According to RPBE, the •Ga≡N3 defect near the interface of Si3N4 on polar-face Al0.25Ga0.75N (0.6 Å into the Al0.25Ga0.75N from interface 1, the metal face, (0001), of Al0.25Ga0.75N against Si3N4, total charge 0, reaction: Ga• + H2O → Ga-OH + H) (remark: one path at one site in one model; the bonds that change differ from those named; the products have a lower arrangement; not checked against measurements) has an energy of the final state relative to the neutral dangling bond alone and H2O in the gas of 0.77 eV.
According to RPBE, three-coordinated Ge defect (2 × Ge, 1 × O neighbors) near the interface of Ge(001) with SiO2 (0.6 Å into the Ge from interface 1, total charge 0, reaction: Ge• + H2O → Ge-OH + H) (remark: one path at one site in one model; the bonds that change differ from those named; the released atom ends up bonded, not free; not checked against measurements) has an energy of the final state relative to the neutral dangling bond alone and H2O in the gas of 1.38 eV.
According to HSE06, the •Ga≡N3 defect near the interface of SiO2 on polar-face Al0.25Ga0.75N (0.6 Å into the Al0.25Ga0.75N from interface 1, the metal face, (0001), of Al0.25Ga0.75N against SiO2, total charge 0, reaction: Ga• + H2O → Ga-OH + H) (remark: one path at one site in one model; the released atom ends up bonded, not free; an end point may not be fully relaxed; may include a change elsewhere in the stack; the end is hardly a minimum; the products have a lower arrangement; not checked against measurements) has an energy of the final state relative to the neutral dangling bond alone and H2O in the gas of 0.48 eV.
According to r²SCAN+rVV10, a Si dangling bond (backed by three Si, a centre of the Pb family) near the interface of SiO2/Si(110) (0.7 Å into the Si from interface 2, total charge 0, reaction: Si• + H2O → Si-OH + H) (remark: one path at one site in one model; the bonds that change differ from those named; the released atom ends up bonded, not free; the products have a lower arrangement; not checked against measurements) has an energy of the final state relative to the neutral dangling bond alone and H2O in the gas of 0.28 eV.
According to r2SCAN, the •Ga≡N3 defect near the interface of SiO2 on polar-face GaN (0.7 Å into the GaN from interface 1, the Ga face, (0001), of GaN against SiO2, total charge 0, reaction: Ga• + H2O → Ga-OH + H) (remark: one path at one site in one model; the released atom ends up bonded, not free; the end is hardly a minimum; the end differs between HSE06 and r2SCAN; not checked against measurements) has an energy of the final state relative to the neutral dangling bond alone and H2O in the gas of 0.19 eV.
At the RPBE level, an unsaturated As bond with As, Ga and In back-bonds, one each, near the interface of Al2O3 on As-terminated In0.5Ga0.5As(001) (1.4 Å into the In0.5Ga0.5As from interface 2, the lower As-terminated (001) face of In0.5Ga0.5As against Al2O3, total charge 0, reaction: among the atoms of As• + H2O, a step that breaks O-H and forms As-H) (remark: one path at one site in one model; not checked against measurements) shows an energy of the final state relative to the neutral dangling bond alone and H2O in the gas of -0.21 eV.
According to HISS, a near-interface Si dangling bond with three C back-bonds at Al2O3/4H-SiC(0001) (0.8 Å into the 4H-SiC from interface 1, the Si face, (0001), of 4H-SiC against Al2O3, total charge 0, reaction: Si• + H2O → Si-OH + H) (remark: one path at one site in one model; an end point may not be fully relaxed; the path dips below its end; not checked against measurements) has an energy of the final state relative to the neutral dangling bond alone and H2O in the gas of -0.47 eV.
According to HSE06, a Ge dangling bond (backed by two Si and one Ge) near the interface of SiO2 on relaxed Si0.5Ge0.5(001) (0.9 Å into the Si0.5Ge0.5 from interface 1, total charge 0, reaction: Ge• + H2O → Ge-OH + H) (remark: one path at one site in one model; the released atom ends up bonded, not free; the products have a lower arrangement; not checked against measurements) has an energy of the final state relative to the neutral dangling bond alone and H2O in the gas of 0.66 eV.